First-principles data

At the WC level, cubic Ti4CO3 (space group Pm-3m, No. 221) (remark: doubtful: it includes the strain energy of another functional's geometry) shows a formation energy referenced to the Fm-3m phases of TiC and TiO of -85.75 meV/atom. According to RPA@r2SCAN, tetragonal Ti2CO (space group P4/mmm, No. 123) has a formation energy referenced to the Fm-3m phases of TiC and TiO of -109.5 meV/atom.